Computed values

We ran ωB97M-V//PBE0-D3(BJ) on the gas-phase reaction Si(NH2)(OMe)3 → Si(NH2)(OMe)2 + OMe (remark: not checked against measurements) and found that its bond dissociation enthalpy at 298 K is 515.9 kJ/mol, its Gibbs energy of reaction at 298 K and 1 bar is 463 kJ/mol, its Gibbs energy of reaction at 500 K and 1 bar is 426 kJ/mol and its Gibbs energy of reaction at 700 K and 1 bar is 389 kJ/mol.

When elemental mercury (No. 166) (r²SCAN geometry) is calculated with LAK + Boltzmann transport with a constant relaxation time (remark: the same calculation in r2SCAN missed its lab check on Hall coefficients for a constant mean free path; the lattice has imaginary phonons at 295 K in one or more functionals), the ordinary weak-field Hall coefficient at 295 K (negative if electron-like) (field along a) is -0.849 ×10⁻¹⁰ m³/C, the ordinary weak-field Hall coefficient at 295 K (negative if electron-like) (field along c) is -0.933 ×10⁻¹⁰ m³/C and the ordinary weak-field Hall coefficient at 295 K (negative if electron-like) (averaged over directions) is -0.877 ×10⁻¹⁰ m³/C.